DFT results

FeAuSb4 (P21/c), (010) surface, 12.8 Å film by DFT-PBEsol → avg. NN distance r_NN 2.531 Å, height difference between the highest and lowest nuclei in the film 10.60 Å, shortest nearest-neighbor distance 2.416 Å
Au5Ag2Cu (I4/mmm), (100) surface, 4.0 Å film by DFT-r2SCAN → avg. NN distance r_NN 2.759 Å, height difference between the highest and lowest nuclei in the film 2.254 Å, shortest nearest-neighbor distance 2.659 Å
tetragonal BaPt2Al2 (I4/mmm, No. 139), (100)-oriented surface, 8.5 Å thick film by DFT-r2SCAN → avg. NN distance r_NN 2.649 Å, height difference between the highest and lowest nuclei in the film 6.492 Å, shortest nearest-neighbor distance 2.453 Å
monoclinic Sr2UCu2S5 (C2/m, No. 12), (010)-oriented surface, 7.8 Å thick film by DFT-PBEsol → avg. NN distance r_NN 2.419 Å, height difference between the highest and lowest nuclei in the film 6.951 Å, shortest nearest-neighbor distance 2.186 Å